Calculated properties

We ran a mean-field microkinetic model on r2SCAN+rVV10//rev-vdW-DF2 (worse than guessing on published processes) on thermal atomic layer deposition of iridium on Ir(211) from Ir(MeCp)(chd) with H2 as the co-reactant (doses: 10 Pa for 2 s then 100 Pa for 10 s, with 5 s purges, chd: 1,3-cyclohexadiene) (remark: this model missed its lab check; every site acts as a step edge in the model; the precursor already loosens a ligand as it lands; the model has no sink for the precursor's carbon, so any that stays limits growth; self-limited growth; may be a numerical spike; growth that counts as self-limited may still rise with the dose) and found that its net Ir growth per cycle (200 °C) is 18 atoms/nm².